DFT results

PBE0-D3(BJ)//ωB97X-D3(BJ) run on vapor-phase conversion of RhCl3 into RhHCl4 via HCl oxidative addition (remark: the same calculation in ωB97M-V missed its lab check on transition metals' reaction enthalpies; a ground state's spin is unsure; a species has a lower, rearranged form) finished: molar reaction enthalpy ΔrH at T = 298 K = 48.8 kJ mol⁻¹
PBE0-D3(BJ) run on gas-phase reaction Ni(acac)2 + H2 → NiH(acac) + Hacac, acac: acetylacetonato (remark: not checked against measurements; a ground state's spin is unsure) finished: ΔH(298 K) of reaction = 149.2 kJ mol⁻¹, entropy of reaction at 298 K and 1 bar = 113 J/(mol K)
PW6B95-D3(BJ)//ωB97X-D3(BJ) run on vapor-phase conversion of RhCl(CO)2 into RhH(CH3O)Cl(CO)2 via CH3OH oxidative addition (remark: the same calculation in ωB97M-V missed its lab check on transition metals' reaction enthalpies) finished: molar reaction enthalpy ΔrH at T = 298 K = 41.6 kJ mol⁻¹
r²SCAN-D4//PBE0-D3(BJ) run on gas-phase reaction Al(acac)I2 → AlI2 + acac, acac: acetylacetonate (remark: not checked against measurements) finished: enthalpy change for the reaction at 298 K = 545.6 kJ mol⁻¹
PW6B95-D3(BJ)//ωB97X-D3(BJ) run on gas-phase reaction MoO2Br2 + SiCl(OSiH3)3 → MoO2BrCl + SiBr(OSiH3)3, second reactant: a molecular model of a chloride; surface modeled: silica (remark: not checked against measurements) finished: molar reaction enthalpy ΔrH at T = 298 K = 11.8 kJ mol⁻¹
PBE0-D3(BJ) run on the gas-phase reaction Te(NEtMe)2 → TeH(NEtMe) + MeN=CHMe (remark: not checked against measurements) finished: ΔH(298 K) of reaction = 57.6 kJ mol⁻¹, entropy of reaction at 298 K and 1 bar = 190 J/(mol K)
ωB97M(2)//PBE0-D3(BJ) run on gas-phase reaction Ni(tmeda)Cl2 → NiCl2 + tmeda, tmeda: tetramethylethylenediamine (remark: not checked against measurements) finished: enthalpy change for the reaction at 298 K = 241.2 kJ mol⁻¹
r²SCAN-D4//PBE0-D3(BJ) run on the gas-phase reaction cyclo[C(CH3)CH2CH2CH2CH] → MeCpH + H2, MeCpH: 1-methylcyclopentadiene (remark: not checked against measurements) finished: enthalpy change for the reaction at 298 K = 101.4 kJ mol⁻¹